{"compound": "Mg38GeO40", "space_group": "Cmmm", "method": "HSE", "volumetric mass density [g/cm^3]": 3.67, "E_hull (compound itself excluded from the hull) [meV per atom]": 20}
{"compound": "trigonal C₈Sc₃Ti₆", "space_group": "P-31m, No. 162", "method": "r²SCAN", "volumetric mass density [g/cm^3]": 4.36, "E_hull (compound itself excluded from the hull) [meV per atom]": 42, "energy of cohesion [eV per atom]": 6.78, "N(EF) [per eV per atom]": 0.14}
{"compound": "Ni7O8", "space_group": "Fm-3m", "method": "r²SCAN+U", "volumetric mass density [g/cm^3]": 6.27}
{"compound": "tetragonal GaO₄PbSb", "space_group": "P4₂/m, No. 84", "method": "r²SCAN", "volumetric mass density [g/cm^3]": 7.21, "E_hull (compound itself excluded from the hull) [meV per atom]": -5, "energy of cohesion [eV per atom]": 4.42}
{"compound": "KPd3GeSi", "space_group": "P-6m2", "method": "r²SCAN", "volumetric mass density [g/cm^3]": 6.78, "energy of cohesion [eV per atom]": 4.10, "N(EF) [per eV per atom]": 0.153}
{"compound": "Pd7Se2", "space_group": "P21/c", "method": "r²SCAN", "volumetric mass density [g/cm^3]": 10.54, "E_hull (compound itself excluded from the hull) [meV per atom]": 17, "energy of cohesion [eV per atom]": 3.92, "N(EF) [per eV per atom]": 0.47}
{"compound": "Bi6TiF22", "space_group": "P-1", "method": "r²SCAN", "volumetric mass density [g/cm^3]": 6.69, "E_hull (compound itself excluded from the hull) [meV per atom]": 36, "energy of cohesion [eV per atom]": 4.06}
{"compound": "orthorhombic Ni₃Sb₂Se", "space_group": "Cmcm, No. 63", "method": "r²SCAN+rVV10", "volumetric mass density [g/cm^3]": 8.44, "E_hull (compound itself excluded from the hull) [meV per atom]": 58, "energy of cohesion [eV per atom]": 4.08, "N(EF) [per eV per atom]": 0.41}
{"compound": "orthorhombic Cu₃PS₂Se₂", "space_group": "Pmn2₁, No. 31", "method": "r²SCAN", "volumetric mass density [g/cm^3]": 4.92, "E_hull (compound itself excluded from the hull) [meV per atom]": -3, "energy of cohesion [eV per atom]": 3.55}
{"compound": "tetragonal Cu₁₅Sb₄SiTe₂₀", "space_group": "I-4, No. 82", "method": "r²SCAN", "volumetric mass density [g/cm^3]": 6.09, "E_hull (compound itself excluded from the hull) [meV per atom]": 7, "energy of cohesion [eV per atom]": 3.07, "N(EF) [per eV per atom]": 0.25}
{"compound": "orthorhombic Hf₄KN₉Nb₂", "space_group": "Cmcm, No. 63", "method": "r²SCAN", "volumetric mass density [g/cm^3]": 7.05, "E_hull (compound itself excluded from the hull) [meV per atom]": 30, "energy of cohesion [eV per atom]": 6.63}
{"compound": "cubic HfInIrRu", "space_group": "F-43m, No. 216", "method": "GGA-PBEsol", "volumetric mass density [g/cm^3]": 14.86, "E_hull (compound itself excluded from the hull) [meV per atom]": -17, "N(EF) [per eV per atom]": 0.10}
{"compound": "triclinic S₃₁Si₁₆", "space_group": "P1, No. 1", "method": "r²SCAN+rVV10", "volumetric mass density [g/cm^3]": 2.33, "E_hull (compound itself excluded from the hull) [meV per atom]": 42, "energy of cohesion [eV per atom]": 4.37}
{"compound": "orthorhombic Au₈Co₆Nb₇Sn₇", "space_group": "Amm2, No. 38", "method": "r²SCAN+rVV10", "volumetric mass density [g/cm^3]": 11.61, "E_hull (compound itself excluded from the hull) [meV per atom]": 64, "energy of cohesion [eV per atom]": 4.89, "N(EF) [per eV per atom]": 0.29}
{"compound": "tetragonal Ba₃Hf₅O₁₃", "space_group": "I-4m2, No. 119", "method": "r²SCAN", "volumetric mass density [g/cm^3]": 8.36, "E_hull (compound itself excluded from the hull) [meV per atom]": 51, "energy of cohesion [eV per atom]": 7.21}
{"compound": "monoclinic O₁₇Si₉Te", "space_group": "P2₁, No. 4", "method": "r²SCAN", "volumetric mass density [g/cm^3]": 2.60, "E_hull (compound itself excluded from the hull) [meV per atom]": 28, "energy of cohesion [eV per atom]": 6.26}
{"compound": "trigonal BaGe₄O₉", "space_group": "P321, No. 150", "expt.": "BaGe4O9 (hexagonal): density 5.09 g/cm³", "method": "r²SCAN", "volumetric mass density [g/cm^3]": 5.10, "E_hull (compound itself excluded from the hull) [meV per atom]": -35, "energy of cohesion [eV per atom]": 5.18}
{"compound": "triclinic CsLa₂O₁₂RbTh₂Ti₂", "space_group": "P1, No. 1", "method": "r²SCAN", "volumetric mass density [g/cm^3]": 6.96, "E_hull (compound itself excluded from the hull) [meV per atom]": 131, "energy of cohesion [eV per atom]": 6.62}
{"compound": "orthorhombic Ge₆Mo₅Si₆Tc", "space_group": "Cmm2, No. 35", "method": "r²SCAN", "volumetric mass density [g/cm^3]": 7.32, "E_hull (compound itself excluded from the hull) [meV per atom]": 18, "energy of cohesion [eV per atom]": 5.07, "N(EF) [per eV per atom]": 0.13}
{"compound": "rhombohedral Pt₂Te₃", "space_group": "R-3, No. 148", "method": "r²SCAN", "volumetric mass density [g/cm^3]": 10.24, "E_hull (compound itself excluded from the hull) [meV per atom]": 117, "energy of cohesion [eV per atom]": 3.94, "N(EF) [per eV per atom]": 0.46}
{"compound": "trigonal CaGe₄O₉", "space_group": "P321, No. 150", "expt.": "CaGe4O9 (hexagonal): density 4.61 g/cm³", "method": "r²SCAN", "volumetric mass density [g/cm^3]": 4.60, "E_hull (compound itself excluded from the hull) [meV per atom]": 54, "energy of cohesion [eV per atom]": 5.11}
{"compound": "tetragonal AlMn₄Sb₄", "space_group": "I4/m, No. 87", "method": "r²SCAN", "volumetric mass density [g/cm^3]": 6.24, "E_hull (compound itself excluded from the hull) [meV per atom]": 112, "energy of cohesion [eV per atom]": 3.10, "N(EF) [per eV per atom]": 0.27}
{"compound": "cubic Cd₂Cu₃Ga", "space_group": "P4₁32, No. 213", "method": "r²SCAN", "volumetric mass density [g/cm^3]": 9.06, "E_hull (compound itself excluded from the hull) [meV per atom]": -11, "energy of cohesion [eV per atom]": 2.86, "N(EF) [per eV per atom]": 0.29}
{"compound": "triclinic FeO₄P", "space_group": "P-1, No. 2", "expt.": "FeO4P (phase not stated): density 3.04 g/cm³", "method": "r²SCAN+U+rVV10", "volumetric mass density [g/cm^3]": 3.40, "E_hull (compound itself excluded from the hull) [meV per atom]": 14}
{"compound": "monoclinic LiO₆Pr₂Sb", "space_group": "P2₁/c, No. 14", "method": "r²SCAN", "volumetric mass density [g/cm^3]": 6.62, "E_hull (compound itself excluded from the hull) [meV per atom]": -20}
{"compound": "cubic Ca₃P₂", "space_group": "Ia-3, No. 206", "expt.": "Ca3P2 (tetragonal): density 2.51 g/cm³ (288 K)", "method": "r²SCAN", "volumetric mass density [g/cm^3]": 2.01, "E_hull (compound itself excluded from the hull) [meV per atom]": 17, "energy of cohesion [eV per atom]": 3.92}
{"compound": "orthorhombic Te₂Tl₂Zn", "space_group": "Ibam, No. 72", "method": "r²SCAN+rVV10", "volumetric mass density [g/cm^3]": 7.36, "E_hull (compound itself excluded from the hull) [meV per atom]": 50, "energy of cohesion [eV per atom]": 2.65}
{"compound": "Re2RuC", "space_group": "P-6m2", "method": "r²SCAN", "volumetric mass density [g/cm^3]": 16.69, "E_hull (compound itself excluded from the hull) [meV per atom]": 56, "energy of cohesion [eV per atom]": 7.28, "N(EF) [per eV per atom]": 0.42}
{"compound": "monoclinic Gd₂HfMgO₆", "space_group": "P2₁/m, No. 11", "method": "r²SCAN", "volumetric mass density [g/cm^3]": 8.20, "E_hull (compound itself excluded from the hull) [meV per atom]": 35, "energy of cohesion [eV per atom]": 6.90}
{"compound": "LaRhPO", "space_group": "P4/nmm", "method": "r²SCAN", "volumetric mass density [g/cm^3]": 6.87, "E_hull (compound itself excluded from the hull) [meV per atom]": -81, "energy of cohesion [eV per atom]": 6.16, "N(EF) [per eV per atom]": 0.31}
{"compound": "Sr2GeSiAs4", "space_group": "C2/c", "method": "r²SCAN", "volumetric mass density [g/cm^3]": 4.56, "E_hull (compound itself excluded from the hull) [meV per atom]": 33, "energy of cohesion [eV per atom]": 3.67}
{"compound": "tetragonal In₃Sr₅", "space_group": "I4/mcm, No. 140", "method": "r²SCAN", "volumetric mass density [g/cm^3]": 4.09, "E_hull (compound itself excluded from the hull) [meV per atom]": 9, "energy of cohesion [eV per atom]": 2.48, "N(EF) [per eV per atom]": 0.72}